First-principles data

- PbTi3 (P63/mmc): DFT (PBE) average DOS within approximately ±0.2 eV of the Fermi level 1.067 states/eV per atom
- B2 RhAl: optB88-vdW average DOS within approximately ±0.2 eV of the Fermi level 0.296 states/eV per atom
- RhIrO₄ (Cmmm): DFT (PBE) average DOS within approximately ±0.2 eV of the Fermi level 0.547 states/eV per atom
- HfGe2 (Cmcm): DFT (r2SCAN) average DOS within approximately ±0.2 eV of the Fermi level 0.263 states/eV per atom
- Ni₃Sn₄ (C2/m), (001) surface plane, 14.9 Å thick film: DFT (LDA) average DOS within approximately ±0.2 eV of the Fermi level 0.539 states/eV per atom
- CoAgSn₂ (Pmn2₁), (010) surface plane, 6.9 Å thick film: DFT (r2SCAN) average DOS within approximately ±0.2 eV of the Fermi level 0.839 states/eV per atom
- LaRu₂P₂ (I4/mmm), (101) surface plane, 11.3 Å thick film: DFT (LDA) average DOS within approximately ±0.2 eV of the Fermi level 0.672 states/eV per atom
- ordered Zr₀.₅Ti₀.₅N (R3̄m), (101̄0) surface plane, 3.6 Å thick film: DFT (LDA) average DOS within approximately ±0.2 eV of the Fermi level 0.723 states/eV per atom
- CoCu₃ (Pm3̄m), (111) surface plane, 6.1 Å thick film: revPBE average DOS within approximately ±0.2 eV of the Fermi level 0.995 states/eV per atom, spin polarization P close to the Fermi level -67.34 %, largest local magnetic moment (spin contribution) 1.460 Bohr magnetons
- TiMoTe₄ (Pmn2₁), freestanding sheet, thickness 1 layer: DFT (LDA) average DOS within approximately ±0.2 eV of the Fermi level 0.802 states/eV per atom
- ordered Ta₀.₅Nb₀.₅C (P3̄m1), (101̄0) surface plane, 8.1 Å thick film: DFT (PBE) average DOS within approximately ±0.2 eV of the Fermi level 0.382 states/eV per atom
- Al2Cu (P2/m), (001) surface, 19.7 Å film: DFT (LDA) average DOS within approximately ±0.2 eV of the Fermi level 0.341 states/eV per atom